A sheet of PbSnI6 (R3) (2 layers) was studied in r2SCAN+D3(BJ), where its mean distance to the nearest neighbour equals 2.930 Å, its height between the outermost atoms equals 10.18 Å and its mean spacing of the layers equals 6.731 Å. The (11-20) surface of Al2PAs (R3m) (7.9 Å film) was studied in DFT-PBE, where its mean distance to the nearest neighbour equals 2.388 Å, its distance between the film's outermost nuclei equals 6.621 Å and its shortest distance between two atoms equals 2.333 Å. an Al$_2$GaAs$_3$(0 1 0) slab (Imm2) (6.0 Å film) was studied in DFT-PBEsol, where its mean distance to the nearest neighbour equals 2.454 Å, its distance between the film's outermost nuclei equals 4.506 Å and its shortest distance between two atoms equals 2.439 Å. The (001) surface of VF2 (P42/mnm) (8.2 Å film) was studied in DFT-PBE, where its mean distance to the nearest neighbour equals 2.044 Å, its distance between the film's outermost nuclei equals 6.416 Å and its shortest distance between two atoms equals 2.018 Å.